DFT results

crystal; space group; method; remark; energy of mixing from Sr2Bi2O2Te3 and Sr2Sb2O2Te3 in the C2/m structure [meV/atom]
Sr2BiSbO2Te3; Cm; ωB97X; doubtful: it includes the strain energy of another functional's geometry; -8.308